When Ca-doped wurtzite ZnO with Ca on 8.33% of cation sites (film orientation (0001), -2% biaxial strain, single quasi-random Zn44Ca4O48 supercell, lowest unconstrained path located for switching 48 formula units) is calculated with HSE06 on r²SCAN+rVV10 geometries (remark: not checked against measurements), the switching barrier is 51.9 meV per formula unit.

We ran r²SCAN+rVV10 on polar orthorhombic (Pca21) Hf0.5Zr0.5O2 with Ga on 12.5% of the cation sites and compensating vacancies on 3.12% of the O sites ((001) film at -2% biaxial strain, one quasi-random Hf14Zr14Ga4O62 cell, uniform polarization reversal with the polar and spacer layers swapping roles) (remark: not checked against measurements) and found that its switching barrier is 49.3 meV per formula unit, its energy of the reversed state relative to the start, with the dopants left in place is 48.4 meV per formula unit and its spontaneous polarization (half the charge switched along c) is 45.3 μC/cm².

We ran DFT (PBEsol) on polar orthorhombic (Pca21) HfO2 with Si on 3.12% of the cation sites and Sn on 3.12% of the cation sites (stress-free, one quasi-random Hf30SiSnO64 cell, uniform polarization reversal with the polar and spacer layers swapping roles) (remark: not checked against measurements; another path to the same state is lower) and found that its switching barrier is 53.1 meV per formula unit.

When polar orthorhombic (Pca21) HfO2 with Ce on 12.5% of the cation sites ((001) film at +2% biaxial strain, one quasi-random Hf28Ce4O64 cell, uniform polarization reversal through the tetragonal structure) is calculated with HSE06 on r²SCAN+rVV10 geometries (remark: not checked against measurements; the tetragonal structure is distorted), the switching barrier is 39.5 meV per formula unit.

We ran r²SCAN+rVV10 on In-doped wurtzite GaN with In on 8.33% of cation sites (-3% biaxially strained (0001) film, disorder represented by a single Ga44In4N48 SQS, concerted polarization flip through the flat-layered hexagonal structure) (remark: not checked against measurements) and found that its switching barrier is 687.8 meV per formula unit, its energy of the reversed state relative to the start, with the dopants left in place is 0.0 meV per formula unit and its spontaneous polarization (half the charge switched along c) is 144.6 μC/cm².

When Zn- and Mo-codoped o-ZrO2 (Pca2₁), Zn at 3.12% and Mo at 3.12% of the cation sublattice (fully relaxed, one Zr30ZnMoO64 SQS, uniform switching through the tetragonal P4_2/nmc structure) is calculated with DFT (r2SCAN) (remark: not checked against measurements), the switching barrier is 22.2 meV per formula unit, the energy of the reversed state relative to the start, with the dopants left in place is -1.7 meV per formula unit and the spontaneous polarization (half the charge switched along c) is 49.3 μC/cm².

When polar orthorhombic (Pca21) Hf0.75Zr0.25O2 with Sr on 3.12% of the cation sites and compensating vacancies on 1.56% of the O sites (stress-free, one quasi-random Hf23Zr8SrO63 cell, uniform polarization reversal through the tetragonal structure) is calculated with HSE06 on r²SCAN+rVV10 geometries (remark: not checked against measurements), the switching barrier is 60.3 meV per formula unit.

We ran DFT (r2SCAN) on Sc-doped polar orthorhombic HfO2 (Pca2₁) with Sc on 6.25% of cation sites and charge-compensating vacancies on 1.56% of O sites ((111) film, 0% biaxial strain, Hf30Sc2O63 SQS cell, homogeneous polarization switching via the tetragonal phase) (remark: not checked against measurements) and found that its switching barrier is 68.1 meV per formula unit, its energy of the reversed state relative to the start, with the dopants left in place is 5.9 meV per formula unit and its spontaneous polarization (half the charge switched along c) is 48.7 μC/cm².

We ran HSE06 on r²SCAN+rVV10 geometries on Y- and Nb-codoped o-ZrO2 (Pca2₁), Y at 6.25% and Nb at 6.25% of the cation sublattice (ε = +2% (biaxial), (001) film, Zr28Y2Nb2O64 SQS supercell, uniform P reversal, oxygen moving across the cation planes via a Pbcm structure) (remark: not checked against measurements) and found that its switching barrier is 178.3 meV per formula unit.

We ran HSE06 on r²SCAN+rVV10 geometries on Ga-doped polar orthorhombic ZrO2 (Pca2₁) with Ga on 6.25% of cation sites and charge-compensating vacancies on 1.56% of O sites ((001) film, -2% biaxial strain, Zr30Ga2O63 SQS cell, homogeneous polarization switching via the tetragonal phase) (remark: not checked against measurements) and found that its switching barrier is 42.4 meV per formula unit.

We ran DFT (PBEsol) on Sc-doped polar orthorhombic Hf0.75Zr0.25O2 (Pca2₁) with Sc on 6.25% of cation sites and charge-compensating vacancies on 1.56% of O sites (fully relaxed, one Hf23Zr7Sc2O63 SQS, uniform switching through the tetragonal P4_2/nmc structure) (remark: not checked against measurements) and found that its switching barrier is 53.4 meV per formula unit, its energy of the reversed state relative to the start, with the dopants left in place is 5.5 meV per formula unit and its spontaneous polarization (half the charge switched along c) is 50.9 μC/cm².

When polar orthorhombic (Pca21) ZrO2 with Ca on 6.25% of the cation sites and compensating vacancies on 3.12% of the O sites ((001) film at +2% biaxial strain, one quasi-random Zr30Ca2O62 cell, uniform polarization reversal with oxygen crossing the cation planes, through Pbcm) is calculated with HSE06 on r²SCAN+rVV10 geometries (remark: not checked against measurements; the polar phase is strongly distorted), the switching barrier is 180.7 meV per formula unit.

We ran DFT (r2SCAN) on polar orthorhombic (Pca21) ZrO2 with Be on 3.12% of the cation sites and compensating vacancies on 1.56% of the O sites ((111) film at 0% biaxial strain, one quasi-random Zr31BeO63 cell, uniform polarization reversal through the tetragonal structure) (remark: not checked against measurements) and found that its switching barrier is 22.7 meV per formula unit, its energy of the reversed state relative to the start, with the dopants left in place is 4.8 meV per formula unit and its spontaneous polarization (half the charge switched along c) is 47.1 μC/cm².

We ran DFT (LDA) on Ga-doped polar orthorhombic Hf0.75Zr0.25O2 (Pca2₁) with Ga on 12.5% of cation sites and charge-compensating vacancies on 3.12% of O sites (0 GPa, one Hf21Zr7Ga4O62 quasirandom supercell, lowest of the unconstrained ferroelectric switching paths found, 32 formula units) (remark: not checked against measurements) and found that its switching barrier is 49.4 meV per formula unit.

We ran DFT (PBEsol) on ZrO2 (Pca2₁) ((011) orientation, +3% biaxial strain, uniform P reversal, SA pathway (O across the cation planes) via Pbcm) (remark: not checked against measurements) and found that its switching barrier is 132.9 meV per formula unit and its spontaneous polarization (half the charge switched along c) is 72.3 μC/cm².

When wurtzite AlN with In on 12.5% of the cation sites and La on 12.5% of the cation sites (stress-free, one quasi-random Al36In6La6N48 cell, uniform polarization reversal through the layered hexagonal structure) is calculated with DFT (LDA) (remark: not checked against measurements), the switching barrier is 272.2 meV per formula unit, the energy of the reversed state relative to the start, with the dopants left in place is 6.5 meV per formula unit and the spontaneous polarization (half the charge switched along c) is 122.5 μC/cm².

We ran r²SCAN+rVV10 on Nd-doped polar orthorhombic ZrO2 (Pca2₁) with Nd on 6.25% of cation sites and charge-compensating vacancies on 1.56% of O sites ((001) film, +2% biaxial strain, Zr30Nd2O63 SQS cell, homogeneous polarization switching via the tetragonal phase) (remark: not checked against measurements; the band's highest image may be no saddle; the tetragonal structure is distorted) and found that its switching barrier is 36.0 meV per formula unit.

When Mg and W co-doped wurtzite AlN (6.25% and 2.08% of cation sites, respectively) (no applied stress, one quasirandom Al44Mg3WN48 supercell, single-domain homogeneous reversal by way of the h-BN-type structure) is calculated with DFT (LDA) (remark: not checked against measurements), the switching barrier is 147.0 meV per formula unit, the energy of the reversed state relative to the start, with the dopants left in place is -5.1 meV per formula unit and the spontaneous polarization (half the charge switched along c) is 132.6 μC/cm².

When Y- and Mo-codoped o-Hf0.5Zr0.5O2 (Pca2₁), Y at 12.5% and Mo at 6.25% of the cation sublattice (stress-free, one SQS (Hf13Zr13Y4Mo2O64), homogeneous switching, polar layers become spacers and spacers become polar) is calculated with DFT (PBEsol) (remark: not checked against measurements), the switching barrier is 25.7 meV per formula unit, the energy of the reversed state relative to the start, with the dopants left in place is 5.5 meV per formula unit and the spontaneous polarization (half the charge switched along c) is 47.2 μC/cm².

When polar orthorhombic (Pca21) ZrO2 with S on 1.56% of the anion sites (homogeneous switching, Pca2_1 → Pbcm → Pca2_1 with O crossing the cation planes, stress-free Zr32O63S cell) is calculated with r²SCAN+rVV10 (remark: not checked against measurements), the switching barrier is 112.7 meV per formula unit, the energy of the reversed state relative to the start, with the dopants left in place is 0.1 meV per formula unit and the spontaneous polarization (half the charge switched along c) is 63.2 μC/cm².

When Ca and Zr co-doped wurtzite AlN (16.7% and 16.7% of cation sites, respectively) (+3% biaxially strained (0001) film, disorder represented by a single Al32Ca8Zr8N48 SQS, concerted polarization flip through the flat-layered hexagonal structure) is calculated with r²SCAN+rVV10 (remark: not checked against measurements), the switching barrier is 151.8 meV per formula unit, the energy of the reversed state relative to the start, with the dopants left in place is -18.2 meV per formula unit and the spontaneous polarization (half the charge switched along c) is 93.7 μC/cm².

We ran DFT (r2SCAN) on polar orthorhombic (Pca21) ZrO2 with Ba on 6.25% of the cation sites and Nb on 12.5% of the cation sites (stress-free, one quasi-random Zr26Nb4Ba2O64 cell, uniform polarization reversal with oxygen crossing the cation planes, through Pbcm) (remark: not checked against measurements) and found that its switching barrier is 83.1 meV per formula unit, its energy of the reversed state relative to the start, with the dopants left in place is 0.8 meV per formula unit and its spontaneous polarization (half the charge switched along c) is 66.2 μC/cm².

When Zn and Ti co-doped wurtzite AlN (8.33% and 8.33% of cation sites, respectively) (film orientation (0001), -2% biaxial strain, single quasi-random Al40Zn4Ti4N48 supercell, lowest unconstrained path located for switching 48 formula units) is calculated with DFT (LDA) (remark: not checked against measurements), the switching barrier is 92.8 meV per formula unit.

We ran DFT (r2SCAN) on Ba-doped polar orthorhombic HfO2 (Pca2₁) with Ba on 6.25% of cation sites and charge-compensating vacancies on 3.12% of O sites (ε = +2% (biaxial), (001) film, Hf30Ba2O62 SQS supercell, uniform P reversal, oxygen moving across the cation planes via a Pbcm structure) (remark: not checked against measurements) and found that its switching barrier is 160.2 meV per formula unit, its energy of the reversed state relative to the start, with the dopants left in place is 0.0 meV per formula unit and its spontaneous polarization (half the charge switched along c) is 68.3 μC/cm².